First-principles data

## Ni5Co3Cu3 (Cm)
MACE-MPA-0 (machine-learned potential) results
compression modulus: 185 GPa

## zirconium(I) fluoride (P4<sub>2</sub>/mmc)
PBEsol results
electronic DOS in a window of about ±0.4 eV centered on the Fermi energy: 0.754 states/eV per atom

## La<sub>8</sub>Ge<sub>3</sub>AsTe<sub>4</sub> (R-3m), Se<sub>Te</sub> center (site 2 of 2), 1 of 8 replaced
HSE06 results
remark: doubtful: it includes the strain energy of another functional's geometry
ΔE<sub>sub</sub>: -0.52 eV

## In<sub>3</sub>Ga<sub>3</sub>STe<sub>5</sub> (Cm)
r2SCAN+D3(BJ) results
enthalpy of formation: -0.46 eV/atom

## TiAuAl(11-20) surface (P6<sub>3</sub>/mmc), film 4.4 angstroms in thickness
HSE06 results
work function Φ: 4.68 eV

## Cu3Ge (I4/mmm)
HSE06 results
remark: doubtful: it includes the strain energy of another functional's geometry
enthalpy of formation: 0.00 eV/atom

## Zr<sub>2</sub>AuC(001) surface (Cmcm), film 4.7 angstroms in thickness
PBEsol results
surface energy: 1.70 J m-2

## ilmenite nickel titanium oxide (R-3), Bi<sub>Ti</sub> center, 1 of 8 replaced
PBEsol+DMFT results
remark: not the ground state
maximum long-time d-shell magnetic moment in the paramagnetic phase: 1.848 μB
instantaneous d-shell moment (maximum over sites): 1.894 μB

## K<sub>2</sub>TlVSe<sub>4</sub>(001) surface (I-42m), film 15.3 angstroms in thickness
r2SCAN results
surface energy: 0.20 J m-2

## La6Ir2CoAu (R3)
r2SCAN results
a-axis length: 7.238 Å
lattice constant c: 20.08 Å

## FrLiPo(100) surface (P4/nmm), film 10.3 angstroms in thickness
HSE06 results
ionization energy: 3.98 eV

## zinc indium selenide (P-42m), neutral V<sub>Se</sub> center, 28-atom supercell, referenced to the pure elements
r2SCAN results
defect formation enthalpy ΔH<sub>f</sub>: 2.28 eV

## EuMoO<sub>4</sub>Cl (C2/m), neutral V<sub>Eu</sub> center, 28-site supercell
r2SCAN results
total spin magnetic moment of the cell: 17 μB
maximum spin magnetic moment on a single atom: 6.024 μB

## Ti<sub>4</sub>Zr<sub>2</sub>C<sub>5</sub> (R-3m), neutral V<sub>C</sub> center (5-fold site), 33-site supercell
PBEsol results
electronic DOS in a window of about ±0.4 eV centered on the Fermi energy: 0.570 states/eV per atom

## SbSeCl (C2/m), sheet, 2 layers
HISS results
ionization energy: 6.63 eV

## Ag<sub>2</sub>CdSiS<sub>3</sub>Se(010) surface (Cm), film 7.8 angstroms in thickness
HSE06 results
CBM depth below vacuum: 4.12 eV

## NbZn (P4/nmm)
r2SCAN results
calculated E<sub>g</sub>: 0.00 eV

## M-type lutetium orthotantalate, Al<sub>Ta</sub> center, 1 of 4 replaced
PBEsol+SOC results
total spin magnetic moment of the cell: 1.988 μB
maximum spin magnetic moment on a single atom: 0.484 μB
maximum on-site orbital magnetic moment (absolute value): 0.027 μB

## ordered Sn<sub>0.3125</sub>Ge<sub>0.3125</sub>Si<sub>0.375</sub> (P1)
HSE06 results
calculated energy separation between the highest filled and lowest empty states: 0.146 eV

## Sc<sub>4</sub>GaGeC<sub>2</sub>(11-20) surface (P-6m2), film 8.2 angstroms in thickness
HSE06 results
work function Φ: 2.93 eV

## SrCoRuGe2 (I-4m2)
r2SCAN+rVV10 results
electronic DOS in a window of about ±0.2 eV centered on the Fermi energy: 0.498 states/eV per atom

## Ba2Bi2O2Te3 (C2/m), (010) surface, 4.3 Å film
PBEsol results
calculated smallest direct gap: 1.816 eV

## MgZnSi<sub>2</sub>P<sub>4</sub> (I-4), In<sub>Mg</sub> center, 1 of 5 replaced
PBEsol results
ΔE<sub>sub</sub>: 1.50 eV

## Ba<sub>3</sub>Al<sub>2</sub>Sn<sub>2</sub>(100) surface (Immm), film 11.4 angstroms in thickness
r2SCAN+SOC results
remark: doubtful: it includes the strain energy of another functional's geometry
surface energy: 0.77 J m-2